Relaxed structures from a DFT study of AlCl2F adsorbed on Al/Ir-terminated IrAl(110) precovered with 11.7 F per nm²

They can include metastable forms and reference structures, such as a clean host or a free molecule. Learned potentials proposed many of the starting structures, and made any amorphous part.

A slab (Al33Cl2F13Ir32), relaxed in rev-vdW-DF2 with the first 32 atoms held:
80
Lattice="10.4141 0 0 -3.4714 9.8185 0 0 0 22.5" pbc="T T F"
Ir 0.868 1.227 6
Al 3.471 1.227 6
Ir 6.075 1.227 6
Al 8.678 1.227 6
Al 0 3.682 6
Ir 2.603 3.682 6
Al 5.207 3.682 6
Ir 7.81 3.682 6
Ir -0.868 6.136 6
Al 1.736 6.136 6
Ir 4.339 6.136 6
Al 6.943 6.136 6
Al -1.736 8.591 6
Ir 0.868 8.591 6
Al 3.471 8.591 6
Ir 6.075 8.591 6
Al 0 0 8.126
Ir 2.603 0 8.126
Al 5.207 0 8.126
Ir 7.81 0 8.126
Ir -0.868 2.455 8.126
Al 1.736 2.455 8.126
Ir 4.339 2.455 8.126
Al 6.943 2.455 8.126
Al -1.736 4.909 8.126
Ir 0.868 4.909 8.126
Al 3.471 4.909 8.126
Ir 6.075 4.909 8.126
Ir -2.603 7.364 8.126
Al 0 7.364 8.126
Ir 2.603 7.364 8.126
Al 5.207 7.364 8.126
Ir 0.861 1.23 10.175
Al 3.481 1.235 10.194
Ir 6.115 1.232 10.221
Al 8.705 1.241 10.25
Al 0.04 3.687 10.237
Ir 2.6 3.699 10.221
Ir 7.833 3.671 10.178
Ir -0.863 6.136 10.233
Al 6.946 6.134 10.23
Al 1.736 6.164 10.216
Al 3.44 8.604 10.213
Ir 6.041 8.572 10.225
Al 5.18 3.65 10.256
Ir 4.323 6.131 10.255
Al -1.753 8.578 10.254
Ir 0.842 8.61 10.256
Ir 2.44 0.233 12.176
Ir 4.231 2.347 12.199
Ir -0.823 2.527 12.18
Ir 6.153 4.861 12.244
Ir 0.886 5.003 12.159
Ir 2.545 7.459 12.15
Ir 4.343 9.786 12.153
Ir 7.793 7.333 12.267
Al 6.925 2.491 12.444
Al -1.69 4.884 12.528
Al 6.885 9.738 12.511
Al 3.665 4.782 12.642
Al -0.102 7.579 12.612
Al 5.223 7.168 12.668
F 2.35 4.213 13.675
F 3.783 6.355 13.728
F 7.116 1.393 13.802
F 5.102 8.518 13.818
F 0.155 6.316 13.852
F 2.324 8.754 14.11
Al 1.425 1.46 14.187
F 4.67 1.463 14.228
F 0.282 2.743 14.202
F -0.136 8.852 14.155
F 0.092 0.251 14.33
F 8.582 4.547 14.373
Al 6.86 5.079 14.606
Cl 7.579 7.227 14.797
Al 1.186 9.733 14.965
F 2.426 1.259 15.509
Cl 5.977 4.33 16.347
F 1.327 9.598 16.591

A slab (Al33Cl2F13Ir32), relaxed in rev-vdW-DF2 with the first 32 atoms held:
80
Lattice="10.4141 0 0 -3.4714 9.8185 0 0 0 22.5" pbc="T T F"
Ir 0.868 1.227 6
Al 3.471 1.227 6
Ir 6.075 1.227 6
Al 8.678 1.227 6
Al 0 3.682 6
Ir 2.603 3.682 6
Al 5.207 3.682 6
Ir 7.81 3.682 6
Ir -0.868 6.136 6
Al 1.736 6.136 6
Ir 4.339 6.136 6
Al 6.943 6.136 6
Al -1.736 8.591 6
Ir 0.868 8.591 6
Al 3.471 8.591 6
Ir 6.075 8.591 6
Al 0 0 8.126
Ir 2.603 0 8.126
Al 5.207 0 8.126
Ir 7.81 0 8.126
Ir -0.868 2.455 8.126
Al 1.736 2.455 8.126
Ir 4.339 2.455 8.126
Al 6.943 2.455 8.126
Al -1.736 4.909 8.126
Ir 0.868 4.909 8.126
Al 3.471 4.909 8.126
Ir 6.075 4.909 8.126
Ir -2.603 7.364 8.126
Al 0 7.364 8.126
Ir 2.603 7.364 8.126
Al 5.207 7.364 8.126
Ir 0.831 1.208 10.22
Ir 6.017 1.235 10.217
Al 8.625 1.24 10.235
Al 0.021 3.661 10.211
Ir 2.577 3.664 10.189
Al 5.192 3.679 10.157
Ir 7.824 3.698 10.197
Ir -0.826 6.14 10.231
Al 1.793 6.12 10.249
Ir 4.383 6.137 10.196
Al -1.732 8.586 10.237
Ir 0.88 8.575 10.227
Al 3.474 8.601 10.197
Ir 6.072 8.6 10.247
Al 3.434 1.238 10.298
Al 6.95 6.156 10.278
Ir 9.475 2.5 12.121
Ir 6.006 4.802 12.127
Ir 0.91 4.863 12.126
Ir 7.62 0.122 12.173
Ir 4.335 2.588 12.159
Ir 2.848 7.255 12.172
Ir -2.558 7.394 12.295
Ir -0.849 9.757 12.318
Al 8.608 5.014 12.443
Al 10.4 0.015 12.484
Al 0.159 7.414 12.535
Al 5.318 7.344 12.722
Al 5.14 0.101 12.758
Al 1.968 1.914 13.614
F 1.587 8.263 13.727
F 5.631 9.031 13.684
F 0.15 1.389 13.812
F 1.548 3.573 13.844
F 8.821 3.916 13.787
F -0.031 6.161 13.792
F 6.425 3.333 13.869
F 3.967 4.111 13.904
Al 7.053 1.726 14.041
Al 3.435 5.753 14.105
F 5.427 0.973 14.401
F 5.057 6.527 14.399
Cl -2.484 7.656 14.803
Al -0.891 9.304 14.822
F 2.223 1.25 15.278
F 8.037 1.517 15.356
F 2.51 5.94 15.46
Cl 0.294 8.717 16.446

A slab (Al33Cl2F13Ir32), relaxed in rev-vdW-DF2 with the first 32 atoms held:
80
Lattice="10.4141 0 0 -3.4714 9.8185 0 0 0 22.5" pbc="T T F"
Ir 0.868 1.227 6
Al 3.471 1.227 6
Ir 6.075 1.227 6
Al 8.678 1.227 6
Al 0 3.682 6
Ir 2.603 3.682 6
Al 5.207 3.682 6
Ir 7.81 3.682 6
Ir -0.868 6.136 6
Al 1.736 6.136 6
Ir 4.339 6.136 6
Al 6.943 6.136 6
Al -1.736 8.591 6
Ir 0.868 8.591 6
Al 3.471 8.591 6
Ir 6.075 8.591 6
Al 0 0 8.126
Ir 2.603 0 8.126
Al 5.207 0 8.126
Ir 7.81 0 8.126
Ir -0.868 2.455 8.126
Al 1.736 2.455 8.126
Ir 4.339 2.455 8.126
Al 6.943 2.455 8.126
Al -1.736 4.909 8.126
Ir 0.868 4.909 8.126
Al 3.471 4.909 8.126
Ir 6.075 4.909 8.126
Ir -2.603 7.364 8.126
Al 0 7.364 8.126
Ir 2.603 7.364 8.126
Al 5.207 7.364 8.126
Ir 0.861 1.23 10.174
Al 3.481 1.235 10.193
Ir 6.115 1.232 10.221
Al 0.041 3.687 10.237
Ir 2.6 3.699 10.221
Ir 7.834 3.671 10.178
Ir -0.863 6.136 10.234
Al 6.946 6.134 10.23
Al 1.736 6.165 10.216
Al 3.44 8.604 10.212
Ir 6.041 8.572 10.225
Al 8.705 1.24 10.25
Al 5.18 3.65 10.256
Ir 4.323 6.131 10.255
Al -1.754 8.578 10.255
Ir 0.841 8.611 10.256
Ir 2.439 0.235 12.176
Ir 4.23 2.347 12.199
Ir -0.819 2.525 12.18
Ir 6.152 4.861 12.243
Ir 0.886 5.002 12.159
Ir 2.544 7.461 12.15
Ir 4.343 9.785 12.153
Ir 7.79 7.332 12.268
Al 6.924 2.491 12.444
Al -1.69 4.882 12.525
Al 6.885 9.736 12.513
Al 3.664 4.782 12.641
Al -0.104 7.58 12.612
Al 5.221 7.168 12.673
F 2.349 4.211 13.675
F 3.782 6.354 13.73
F 7.119 1.394 13.803
F 5.099 8.519 13.821
F 0.152 6.316 13.851
F 2.32 8.755 14.102
Al 1.422 1.462 14.186
F 4.671 1.463 14.224
F 0.279 2.744 14.208
F -0.141 8.852 14.155
F 0.093 0.25 14.332
F 8.583 4.545 14.371
Al 6.86 5.074 14.604
Cl 7.576 7.223 14.798
Al 1.183 9.733 14.962
F 2.43 1.256 15.503
Cl 5.981 4.318 16.344
F 1.326 9.596 16.588

A slab (Al33Cl2F13Ir32), relaxed in rev-vdW-DF2 with the first 32 atoms held:
80
Lattice="10.4141 0 0 -3.4714 9.8185 0 0 0 22.5" pbc="T T F"
Ir 0.868 1.227 6
Al 3.471 1.227 6
Ir 6.075 1.227 6
Al 8.678 1.227 6
Al 0 3.682 6
Ir 2.603 3.682 6
Al 5.207 3.682 6
Ir 7.81 3.682 6
Ir -0.868 6.136 6
Al 1.736 6.136 6
Ir 4.339 6.136 6
Al 6.943 6.136 6
Al -1.736 8.591 6
Ir 0.868 8.591 6
Al 3.471 8.591 6
Ir 6.075 8.591 6
Al 0 0 8.126
Ir 2.603 0 8.126
Al 5.207 0 8.126
Ir 7.81 0 8.126
Ir -0.868 2.455 8.126
Al 1.736 2.455 8.126
Ir 4.339 2.455 8.126
Al 6.943 2.455 8.126
Al -1.736 4.909 8.126
Ir 0.868 4.909 8.126
Al 3.471 4.909 8.126
Ir 6.075 4.909 8.126
Ir -2.603 7.364 8.126
Al 0 7.364 8.126
Ir 2.603 7.364 8.126
Al 5.207 7.364 8.126
Ir 0.881 1.225 10.192
Al 3.484 1.229 10.191
Ir 6.079 1.216 10.21
Al -0.018 3.659 10.2
Ir 2.651 3.663 10.187
Ir 7.776 3.668 10.247
Ir -0.872 6.113 10.213
Al 1.745 6.116 10.21
Ir 4.39 6.143 10.214
Al -1.739 8.565 10.233
Ir 0.825 8.59 10.205
Al 3.504 8.635 10.192
Ir 6.077 8.6 10.191
Al 8.678 1.22 10.324
Al 5.214 3.7 10.256
Al 6.964 6.161 10.319
Ir 2.626 0.067 12.102
Ir 4.36 2.374 12.115
Ir 0.983 4.729 12.136
Ir 2.687 7.436 12.11
Ir 6.023 4.965 12.218
Ir -0.64 2.473 12.253
Ir -2.417 7.286 12.274
Al 6.93 9.787 12.295
Ir 4.301 9.684 12.43
Al 7.076 2.309 12.473
Al 0.116 7.271 12.54
Al 3.393 4.979 12.768
F 0.396 8.819 13.745
Al 2.134 9.455 13.731
F 6.748 3.43 13.789
F -1.253 3.959 13.84
F 5.444 6.426 13.82
F 1.966 1.22 13.94
Al 1.512 2.903 13.911
F 3.315 3.387 13.872
F 5.094 1.241 14.106
Al -1.722 5.619 14.052
F -0.01 6.265 14.153
Al 3.968 7.326 14.307
Cl -2.957 8.64 14.381
F 3.251 5.737 14.607
Al 5.35 9.804 14.652
F 2.52 8.355 15.091
F 1.066 3.453 15.409
F 7.946 5.803 15.519
F 4.891 8.263 15.534
Cl 9.047 1.465 16.1

A slab (Al33Cl2F13Ir32), relaxed in rev-vdW-DF2 with the first 32 atoms held:
80
Lattice="10.4141 0 0 -3.4714 9.8185 0 0 0 22.5" pbc="T T F"
Ir 0.868 1.227 6
Al 3.471 1.227 6
Ir 6.075 1.227 6
Al 8.678 1.227 6
Al 0 3.682 6
Ir 2.603 3.682 6
Al 5.207 3.682 6
Ir 7.81 3.682 6
Ir -0.868 6.136 6
Al 1.736 6.136 6
Ir 4.339 6.136 6
Al 6.943 6.136 6
Al -1.736 8.591 6
Ir 0.868 8.591 6
Al 3.471 8.591 6
Ir 6.075 8.591 6
Al 0 0 8.126
Ir 2.603 0 8.126
Al 5.207 0 8.126
Ir 7.81 0 8.126
Ir -0.868 2.455 8.126
Al 1.736 2.455 8.126
Ir 4.339 2.455 8.126
Al 6.943 2.455 8.126
Al -1.736 4.909 8.126
Ir 0.868 4.909 8.126
Al 3.471 4.909 8.126
Ir 6.075 4.909 8.126
Ir -2.603 7.364 8.126
Al 0 7.364 8.126
Ir 2.603 7.364 8.126
Al 5.207 7.364 8.126
Al 3.446 1.227 10.139
Al 3.456 8.622 10.145
Ir 0.865 1.222 10.18
Ir 6.071 1.227 10.201
Al 8.676 1.215 10.207
Ir 2.573 3.73 10.246
Al 5.203 3.65 10.242
Ir 7.82 3.665 10.177
Ir -0.868 6.134 10.201
Ir 4.387 6.104 10.242
Al 1.737 6.179 10.214
Ir 0.852 8.582 10.199
Ir 6.078 8.586 10.219
Al 6.985 6.16 10.258
Al 0.011 3.671 10.365
Al -1.736 8.595 10.366
Ir 2.644 7.499 12.073
Ir 4.271 9.777 12.109
Ir 4.223 2.27 12.163
Ir 9.337 2.382 12.189
Ir 6.189 4.855 12.25
Ir 0.886 5.128 12.188
Ir 2.777 0.133 12.274
Ir -2.426 7.229 12.369
Al -1.621 4.751 12.542
Al 6.764 2.391 12.607
Al 3.715 4.747 12.553
Al 5.421 7.316 12.59
Al 0.52 8.068 13.293
Al -2.806 9.588 13.573
F -0.076 1.377 13.743
F 2.429 4.784 13.716
F 5.92 8.863 13.709
F 4.157 6.89 13.773
F 0.146 6.461 13.9
F 3.478 9.476 14.172
F 6.381 1.973 14.382
F 8.588 4.416 14.411
Al 2.694 1.391 14.519
Al 6.875 5.005 14.616
F 1.225 8.74 14.83
Cl 7.777 7.109 14.903
F 1.524 0.1 15.165
Al 5.793 0.403 15.24
F 2.009 2.745 15.178
F 4.195 1.233 15.464
Cl 5.934 4.486 16.409
F 6.372 0.306 16.777

A slab (Al32F12Ir32), relaxed in rev-vdW-DF2 with the first 32 atoms held:
76
Lattice="10.4141 0 0 -3.4714 9.8185 0 0 0 22.5" pbc="T T F"
Ir 0.868 1.227 6
Al 3.471 1.227 6
Ir 6.075 1.227 6
Al 8.678 1.227 6
Al 0 3.682 6
Ir 2.603 3.682 6
Al 5.207 3.682 6
Ir 7.81 3.682 6
Ir -0.868 6.136 6
Al 1.736 6.136 6
Ir 4.339 6.136 6
Al 6.943 6.136 6
Al -1.736 8.591 6
Ir 0.868 8.591 6
Al 3.471 8.591 6
Ir 6.075 8.591 6
Al 0 0 8.126
Ir 2.603 0 8.126
Al 5.207 0 8.126
Ir 7.81 0 8.126
Ir -0.868 2.455 8.126
Al 1.736 2.455 8.126
Ir 4.339 2.455 8.126
Al 6.943 2.455 8.126
Al -1.736 4.909 8.126
Ir 0.868 4.909 8.126
Al 3.471 4.909 8.126
Ir 6.075 4.909 8.126
Ir -2.603 7.364 8.126
Al 0 7.364 8.126
Ir 2.603 7.364 8.126
Al 5.207 7.364 8.126
Ir 0.874 1.228 10.194
Al 3.476 1.208 10.195
Ir 6.089 1.215 10.178
Al -0.007 3.689 10.213
Ir 2.622 3.664 10.19
Al 5.206 3.675 10.221
Ir 7.804 3.677 10.226
Ir -0.873 6.135 10.234
Al 1.741 6.133 10.217
Ir 4.365 6.133 10.224
Ir 0.846 8.593 10.212
Al 3.477 8.601 10.223
Ir 6.081 8.604 10.174
Al 8.692 1.248 10.279
Al 6.945 6.166 10.275
Al -1.737 8.58 10.295
Ir 4.419 2.318 12.099
Ir 2.686 0.075 12.198
Ir -0.631 2.494 12.226
Ir 1.023 4.758 12.165
Ir 6.101 4.872 12.161
Ir 2.662 7.359 12.155
Ir -2.552 7.242 12.279
Ir 4.316 9.703 12.268
Al 6.893 9.806 12.336
Al 7.076 2.272 12.488
Al 3.526 4.907 12.534
Al 0.004 7.384 12.511
F 6.821 3.45 13.779
F -1.19 3.995 13.823
Al 4.886 7.811 13.793
F 4.657 6.02 13.898
F 1.368 8.562 13.886
F 2.018 1.304 13.982
Al 1.657 3.019 13.954
F 3.398 3.641 13.99
Al -1.749 5.628 14.044
F -0.071 6.381 14.11
F 6.573 7.895 14.183
Al 2.794 9.588 14.232
F 5.733 0.97 15.248
F 3.812 8.33 15.166
F 1.035 3.459 15.426
F 7.914 5.785 15.509
